Simulation summary

Crystal & Symmetry & System & Functional & Remark & Result \\
\hline
tantalum mononitride (TaN) & P-6m2 & - & PBEsol + non-self-consistent spin-orbit coupling on rescaled r2SCAN geometries & not checked against measurements & ballistic conductance per cross-sectional area of the bulk crystal for [1-100] transport at 300 K 0.0190 ×10¹⁵ S/m² \\
gaseous SbH2 & - & name: antimony dihydride & ωB97X-D3(BJ) & - & ZPVE 0.303 eV \\
amorphous-phase Ga$_2$O$_3$ & - & Ga atom (with a share of the trapped electrons; neighbours O at 1.87, 2.00, 2.02 and 2.16 Å; nearest metal Ga at 2.40 Å; 3.44 Å from the defect) at interstitial H (charge -1; as a hydroxyl; nearest metals Ga at 2.5 Å, Ga at 2.5 Å, Ga at 2.6 Å, Ga at 2.7 Å and Ga at 2.7 Å) & DFT (r2SCAN) & such values missed their lab check; a learned potential made the glass; metals trap two of the electrons, and in HSE06 such forms are almost never as stable as charge +1; includes a lasting rearrangement of the glass & ⁷¹Ga C_Q -41.1 MHz; EFG asymmetry parameter η 0.31 \\
reaction (Cp)* → cyclo[CCHCHCHCH]* + H* on Ni/Si-terminated NiSi(111) precovered with 13.0 Si per nm² & - & 1.16 nm² cell & harmonic transition-state theory on RPBE//rev-vdW-DF2 & - & base-10 logarithm of the forward reaction rate constant in s⁻¹ at 200 °C 4.8; base-10 logarithm of the forward reaction rate constant in s⁻¹ at 300 °C 6.6; base-10 logarithm of the forward reaction rate constant in s⁻¹ at 400 °C 8.0; log10 of the reverse rate constant in s⁻¹ at 300 °C, per site at unit coverages 3.2 \\